hydroxylated monoclinic HfO2(-111) (2.3 terminal and 2.3 bridging OH per nm²) with OH replaced by F at 3.1 per nm², recoil ejection of HfF2 from the surface, HfF2 with its shared ligands kicked outward normal to the surface, its Hf bonded to 5 surface O atoms and its F atoms making 1 bonds to surface Hf, Hf 1.85 Å under the uppermost atom, 1.31 nm², 0 K; r²SCAN molecular dynamics (remark: not checked against measurements); estimated residual outward kinetic energy of HfF2O after escape, for a recoil energy of 22.31 eV: 3.15 eV; estimated residual outward kinetic energy of HfF2O after escape, for a recoil energy of 25.28 eV: 4.64 eV